We ran r²SCAN on the (0001) surface of Ba3Al5 in P63/mmc and found that its surface energy per unit area is 0.45 J/m².

When the (011̄) face of aluminum vanadate (AlVO₄) in P1̄ is calculated with r²SCAN, the surface energy per unit area is 0.60 J/m².

When the (101̄0) face of Zn₃₅VO₃₆ in P3m1 is calculated with r²SCAN, the surface energy per unit area is 1.08 J/m².

When the (010) face of orthorhombic Y₃Ge₅ is calculated with r²SCAN, the surface energy per unit area is 0.82 J/m².

We ran r²SCAN on the (0001) face of lithium orthotellurate (Li₆TeO₆) in R3̄ and found that its surface energy per unit area is 0.57 J/m².

We ran r2SCAN+rVV10 on the (112̄) face of monoclinic GaAlO₃ in C2/m and found that its surface energy per unit area is 1.42 J/m².

When the (100) face of HfNiRh₂ in P4/mmm is calculated with r²SCAN, the surface energy per unit area is 2.44 J/m².

When the (110) face of LaPtSi₂ in Cmcm is calculated with r²SCAN, the surface energy per unit area is 1.33 J/m².

When the (210) face of W₁₁Al₄ in P4₂/mnm is calculated with r²SCAN, the surface energy per unit area is 2.97 J/m².

When the (11-22) surface of AlB2-type TiB2 in P6/mmm is calculated with PBEsol, the surface energy per unit area is 3.71 J/m².

We ran r²SCAN on the (131̄) face of neodymium orthoantimonate (NdSbO₄) in C2/c and found that its surface energy per unit area is 1.16 J/m².

When the (110) face of ScZr₂Si₂ in P4/mbm is calculated with r2SCAN+rVV10, the surface energy per unit area is 2.18 J/m².